DFT (r2SCAN) predicts that HCdOCl (11-20) [No. 186] (9.1 Å film) has an ionization energy of 7.30 eV.
DFT-PBEsol predicts that a neutral Ba vacancy in cubic BaSnO3 [Pm-3m] (40-atom cell, from the pure elements) has a defect formation energy of 8.95 eV.
HSE06@PBE gives PbSb2O6-type CaSb2O6 (11-20) [No. 162] (5.3 Å film) an ionization energy of 8.64 eV.
r2SCAN+rVV10 gives a nanosheet of MgPbO2 [No. 99] (2 layers) an electron affinity of 1.96 eV.